First-principles data

* ZnPt2Fe(110) slab (space group P4/mmm), 3.9 Å film: DFT (r2SCAN) calculated energy band gap 0.00 eV
* orthorhombic perovskite AlScO3(100) slab, 5.2 Å film: HISS calculated energy band gap 5.37 eV
* TaNbTe8 (space group P422): optB86b-vdW (remark: doubtful: the cell and its end members may not have kept one structure) mixing energy relative to TaTe4 and NbTe4 in the P4/mcc structure -0.876 meV atom⁻¹
* Ga4N2PAs(010) slab (space group Cm), 8.8 Å film: hybrid DFT (HSE06) calculated minimum vertical band gap 1.001 eV